Simulation summary

formula; theory; remark; F-Si distance in the transition state (breaking bond) [Å]; net Bader charge on the adsorbate in the transition state [e]; zero-point correction to the forward barrier [eV]
decomposition of surface-bound SiF to F* and Si* on Si-terminated Mo5Si3 (110); rev-vdW-DF2; the saddle has no imaginary mode on a rigid slab; 2.04; -0.60; -0.04